First-principles data

Q: What does DFT (r2SCAN) give for As1 Cu3 Te4(110) surface (No. 31) (10.9 Å film)?
A: The work function is 5.27 eV.